Simulation summary

Formula & System & Method & Remark & Infrared intensity per cell for polarization perpendicular to the surface [km/mol] \\
\hline
(101)-oriented alpha-cristobalite SiO2 with 4.9 Q3 Si-OH surface sites per nm² & band of the Si-O stretch of O bonded to Hf and Si (mixed with the Hf-O stretch of O bonded to Hf and Si; one mode per cell) at the reacting site after the step O-Hf(C5H5)2Cl* + H2O → O-Hf(C5H5)2(OH)* + HCl (earlier: HfCp2Cl2 binds at O-H and loses Cl as HCl), 1.6 nm² cell & DFT (PBEsol) & not checked against measurements; another conformer than in r2SCAN+rVV10; the product may have lower forms & 380 \\